First-principles data

1. the reaction Sc(acac)3* + H* → Sc(acac)2* + Hacac* on Sc/Si-terminated ScSi(010) (axes c < a < b), Hacac: acetylacetone (enol), acac: acetylacetonate: rev-vdW-DF2 (remark: this method puts whole depositions too far uphill) ΔE of reaction with adsorbates at infinite separation -0.10 eV